| formula | space group | system | functional | remark | result |
|---|---|---|---|---|---|
| alpha-Al<sub>2</sub>O<sub>3</sub> | R-3c, rhombohedral | yttrium-on-aluminum substitution paired with a vacant oxygen site, charge -1, spin 1/2, about C1 symmetry, nucleus: O with 4 Al at 1.83 to 1.98 Å, 3.15 Å from the atom with the most spin | r2SCAN on HSE06 geometries | in a test radical the isotropic part was over 25% off the all-electron value | isotropic hyperfine parameter a for ¹⁷O -43.4 MHz; anisotropic ¹⁷O hyperfine coupling constant b (A∥ = a + 2b) -3.96 MHz |
| monoclinic HfO<sub>2</sub> | - | zirconium-on-hafnium substitution paired with hydrogen in an interstitial position, charge 0, spin 1/2, about C1 symmetry, nucleus: O with 3 Hf at 2.13 to 2.21 Å and 1 Zr at 2.21 Å, 2.21 Å from the atom with the most spin | PBEsol on HSE06 geometries | this charge is never the stable one | isotropic hyperfine parameter a for ¹⁷O -0.08 MHz; anisotropic ¹⁷O hyperfine coupling constant b (A∥ = a + 2b) -2.77 MHz; quadrupolar coupling constant χ of oxygen-17 -0.76 MHz; Voronoi spin population of the atom 0.035 electrons |